[DFT-PBEsol] Pb2SnNb3O9 [P-3m1], +2% uniaxial strain along [11-20]: unit-cell parameter c = 6.866 angstrom, density = 8.041 g cm⁻³, ⟨dNN⟩ = 2.171 angstrom, min. O–1NN distance = 2.013 angstrom, largest O–ligand distance in the first coordination shell = 2.023 angstrom, mean lateral strain ε_lat = -0.865 %
[DFT-r2SCAN] La2FeO4 [I4/mmm, #139] (remark: doubtful: it includes the strain energy of another functional's geometry): enthalpy of formation = -3.00 eV per atom
[PET-OMAD-S (machine-learned potential)] TaCu [R-3m, #166]: lowest zone-centre optic mode frequency (negative when imaginary) = 107.3 cm^-1
[DFT-r2SCAN] NaCuS [P4/nmm, #129], +3% biaxial strain in the (001) plane: electron effective mass = 0.17 m0
[DFT-PBE] CoFe [R-3m, #166]: N(E) within ~0.2 eV of EF = 1.388 states/eV per atom, average electron speed at the Fermi level = 2.724 10⁵ m/s, spin polarization ratio near the Fermi energy = -9.43 %, max. atomic spin moment ms = 2.176 Bohr magnetons [expt.: CoFe (CuZn type, Pm-3m): ordered moment = 3 μB (for Fe, ordered state)]
[optB88-vdW] TaSi [P63/mmc, #194], at 4.5 GPa: N(E) within ~0.2 eV of EF = 0.833 states/eV per atom
[DFT-PBEsol] Ba2HfZrO6 [Fm-3m, #225], -3% biaxial strain in the (001) plane: electron effective mass = 0.45 m0
[DFT (LDA)] ordered NaBr0.75Cl0.25 [Pm-3m, #221], -1% biaxial strain in the (001) plane: calculated smallest valence-to-conduction band gap at the same k-point = 4.332 eV